Calculated properties

monoclinic V2Zn3Si4O14 (C2/c) was studied in r²SCAN+U, where its number of electrons in occupied 2p states per O atom equals 5.2 and its normalized first moment of the occupied O 2p projected density of states about the VBM equals -4.96 eV.

trigonal Ir12Sr2Si7 (P-3) was studied in DFT (r2SCAN), where its number of electrons in occupied 5d states per Ir atom equals 8.1, its mean energy of the filled iridium 5d states measured from the Fermi level equals -3.10 eV, its number of electrons in occupied 3p states per Si atom equals 2.8 and its mean energy of the filled silicon 3p states measured from the Fermi level equals -4.59 eV.

Within r²SCAN+rVV10, monoclinic C12H22BN (P21) is found to have a number of electrons in occupied 2p states per N atom of 3.4 and a normalized first moment of the occupied N 2p projected density of states about the VBM of -4.73 eV.

Within DFT (r2SCAN), orthorhombic strontium metasilicate (SrSiO3) (P212121) is found to have a number of electrons in occupied 3p states per Si atom of 0.9, a normalized first moment of the occupied Si 3p projected density of states about the VBM of -3.77 eV, a number of electrons in occupied 2p states per O atom of 5.2 and a normalized first moment of the occupied O 2p projected density of states about the VBM of -2.00 eV.

Within DFT (r2SCAN), CoNi5 (Cmmm) is found to have a number of electrons in occupied 3d states per Co atom of 7.7, a mean energy of the filled cobalt 3d states measured from the Fermi level of -2.93 eV, a number of electrons in occupied 3d states per Ni atom of 8.8 and a mean energy of the filled nickel 3d states measured from the Fermi level of -2.46 eV.

monoclinic InNa5S4 (P21/m) was studied in DFT (r2SCAN), where its number of electrons in occupied 5s states per In atom equals 0.9, its normalized first moment of the occupied In 5s projected density of states about the VBM equals -5.64 eV, its number of electrons in occupied 5p states per In atom equals 1.6, its number of electrons in occupied 3p states per S atom equals 5.1 and its normalized first moment of the occupied S 3p projected density of states about the VBM equals -1.13 eV.

Within r²SCAN+rVV10, monoclinic C16H19OP (Pc) is found to have a number of electrons in occupied 2p states per O atom of 5.0 and a normalized first moment of the occupied O 2p projected density of states about the VBM of -1.46 eV.

Within DFT (r2SCAN), Ca5NpN5 (C2/m) is found to have a number of electrons in occupied 6d states per Np atom of 2.0, a normalized first moment of the occupied Np 6d projected density of states about the VBM of -2.73 eV, a number of electrons in occupied 5f states per Np atom of 3.8, a normalized first moment of the occupied Np 5f projected density of states about the VBM of -1.28 eV, a number of electrons in occupied 2p states per N atom of 4.4 and a normalized first moment of the occupied N 2p projected density of states about the VBM of -1.87 eV.

Within r²SCAN+U, triclinic Co2Ti3SbP6O24 (P1) is found to have a number of electrons in occupied 3d states per Co atom of 7.1, a normalized first moment of the occupied Co 3d projected density of states about the VBM of -4.83 eV, a number of electrons in occupied 3d states per Ti atom of 1.9, a normalized first moment of the occupied Ti 3d projected density of states about the VBM of -5.61 eV, a number of electrons in occupied 5s states per Sb atom of 1.8 and a normalized first moment of the occupied Sb 5s projected density of states about the VBM of -6.96 eV.

Within DFT (r2SCAN), monoclinic Al4AgLa (C2/m) is found to have a number of electrons in occupied 5d states per La atom of 2.3, a mean energy of the filled lanthanum 5d states measured from the Fermi level of -2.27 eV, a number of electrons in occupied 4f states per La atom of 0.2, a mean energy of the filled lanthanum 4f states measured from the Fermi level of -1.52 eV, a number of electrons in occupied 4d states per Ag atom of 9.7 and a mean energy of the filled silver 4d states measured from the Fermi level of -6.18 eV.

orthorhombic Ga2LaCa3 (Pmc21) was studied in DFT (r2SCAN), where its number of electrons in occupied 5d states per La atom equals 2.2, its mean energy of the filled lanthanum 5d states measured from the Fermi level equals -1.21 eV, its number of electrons in occupied 4f states per La atom equals 0.1, its mean energy of the filled lanthanum 4f states measured from the Fermi level equals -0.64 eV, its number of electrons in occupied 4s states per Ga atom equals 1.5 and its mean energy of the filled gallium 4s states measured from the Fermi level equals -5.66 eV.

Within DFT (r2SCAN), cubic GaAu7 (Fm-3m) is found to have a number of electrons in occupied 5d states per Au atom of 9.7, a mean energy of the filled gold 5d states measured from the Fermi level of -4.47 eV, a number of electrons in occupied 4s states per Ga atom of 1.5, a mean energy of the filled gallium 4s states measured from the Fermi level of -6.31 eV, a number of electrons in occupied 4p states per Ga atom of 2.4 and a mean energy of the filled gallium 4p states measured from the Fermi level of -4.29 eV.

Within DFT (r2SCAN), ScMgIrPt (P4mm) is found to have a number of electrons in occupied 3d states per Sc atom of 1.9, a mean energy of the filled scandium 3d states measured from the Fermi level of -2.89 eV, a number of electrons in occupied 5d states per Ir atom of 8.3, a mean energy of the filled iridium 5d states measured from the Fermi level of -2.68 eV, a number of electrons in occupied 5d states per Pt atom of 9.2 and a mean energy of the filled platinum 5d states measured from the Fermi level of -3.58 eV.

orthorhombic CuRh2V (Pmmn) was studied in DFT (r2SCAN), where its number of electrons in occupied 3d states per V atom equals 3.8, its mean energy of the filled vanadium 3d states measured from the Fermi level equals -2.62 eV, its number of electrons in occupied 4d states per Rh atom equals 8.3, its mean energy of the filled rhodium 4d states measured from the Fermi level equals -3.21 eV, its number of electrons in occupied 3d states per Cu atom equals 9.7 and its mean energy of the filled copper 3d states measured from the Fermi level equals -3.03 eV.

Within DFT (r2SCAN), orthorhombic Pt5IrRh6 (Immm) is found to have a number of electrons in occupied 4d states per Rh atom of 8.2, a mean energy of the filled rhodium 4d states measured from the Fermi level of -2.93 eV, a number of electrons in occupied 5d states per Ir atom of 7.8, a mean energy of the filled iridium 5d states measured from the Fermi level of -3.67 eV, a number of electrons in occupied 5d states per Pt atom of 8.8 and a mean energy of the filled platinum 5d states measured from the Fermi level of -3.95 eV.

monoclinic Ti3NaRb2F12 (P21/m) was studied in r²SCAN+U, where its number of electrons in occupied 4p states per Rb atom equals 6.0, its normalized first moment of the occupied Rb 4p projected density of states about the VBM equals -10.90 eV, its number of electrons in occupied 3d states per Ti atom equals 2.0, its normalized first moment of the occupied Ti 3d projected density of states about the VBM equals -3.69 eV, its number of electrons in occupied 2p states per F atom equals 5.6 and its normalized first moment of the occupied F 2p projected density of states about the VBM equals -5.71 eV.